DFT results

orthorhombic Hf$_3$NbTa$_4$Ge$_4$ [Amm2]; r2SCAN (remark: doubtful: the cell and its end members may not have kept one structure); energy relative to the composition-weighted average of HfTaGe and NbTaGe in their I4/mmm forms -11.93 meV atom⁻¹
HfNbTa2Ge2 [Cmcm]; MACE-MPA-0 (machine-learned potential) (remark: doubtful: the cell and its end members may not have kept one structure); energy relative to the composition-weighted average of HfTaGe and NbTaGe in their I4/mmm forms -10.92 meV atom⁻¹